Computed values

According to r²SCAN, wz-ZnS with a cation-site Ca concentration of 8.33% (relaxed lattice parameters and positions (zero stress), one Zn₄₄Ca₄S₄₈ SQS, no configurational averaging) (remark: not checked against measurements) has a static dielectric constant perpendicular to c at fixed strain of 8.33, a static dielectric constant along c at fixed strain of 9.17, a high-frequency dielectric constant perpendicular to the c axis of 5.22 and a high-frequency relative permittivity ε_∞ along c of 5.31.
At the HSE06 level, wurtzite ZnO with Y on 4.17% of the cation sites and compensating vacancies on 2.08% of the cation sites (stress-free, one quasi-random Zn45Y2O48 cell) (remark: not checked against measurements) shows a static dielectric constant perpendicular to c at fixed strain of 8.64 and a static dielectric constant along c at fixed strain of 9.85.
At the r²SCAN+rVV10 level, wz-ZnS with a cation-site Mg concentration of 16.7% (relaxed lattice parameters and positions (zero stress), one Zn₄₀Mg₈S₄₈ SQS, no configurational averaging) (remark: not checked against measurements) shows a static dielectric constant perpendicular to c at fixed strain of 7.84, a static dielectric constant along c at fixed strain of 8.32, a high-frequency dielectric constant perpendicular to the c axis of 5.09 and a high-frequency relative permittivity ε_∞ along c of 5.20.
At the r²SCAN level, ZnO (wurtzite), Sc content 8.33% of cation sites, compensating cation vacancies 4.17% of cation sites (relaxed lattice parameters and positions (zero stress), one Zn₄₂Sc₄O₄₈ SQS, no configurational averaging) (remark: not checked against measurements) shows a static dielectric constant perpendicular to c at fixed strain of 8.58 and a static dielectric constant along c at fixed strain of 13.86.
According to r²SCAN+rVV10, wz-ZnS with a cation-site Ca concentration of 33.3% (relaxed lattice parameters and positions (zero stress), one Zn₃₂Ca₁₆S₄₈ SQS, no configurational averaging) (remark: not checked against measurements) has a static dielectric constant perpendicular to c at fixed strain of 10.09, a static dielectric constant along c at fixed strain of 10.64, a high-frequency dielectric constant perpendicular to the c axis of 4.95 and a high-frequency relative permittivity ε_∞ along c of 5.02.
According to r²SCAN, wurtzite GaN with Li on 8.33% of the cation sites and Ti on 16.7% of the cation sites (stress-free, one quasi-random Ga36Ti8Li4N48 cell) (remark: not checked against measurements) has a static dielectric constant perpendicular to c at fixed strain of 11.11 and a static dielectric constant along c at fixed strain of 12.56.
At the HSE06 level, Sr/Si co-substituted wurtzite GaN with cation-site fractions of 25% Sr and 25% Si (relaxed lattice parameters and positions (zero stress), one Ga₂₄Sr₁₂Si₁₂N₄₈ SQS, no configurational averaging) (remark: not checked against measurements) shows a static dielectric constant perpendicular to c at fixed strain of 13.99 and a static dielectric constant along c at fixed strain of 16.03.
According to r²SCAN, wz-ZnS with a cation-site Ca concentration of 25% (relaxed lattice parameters and positions (zero stress), one Zn₃₆Ca₁₂S₄₈ SQS, no configurational averaging) (remark: not checked against measurements) has a static dielectric constant perpendicular to c at fixed strain of 8.83, a static dielectric constant along c at fixed strain of 10.09, a high-frequency dielectric constant perpendicular to the c axis of 4.96 and a high-frequency relative permittivity ε_∞ along c of 5.04.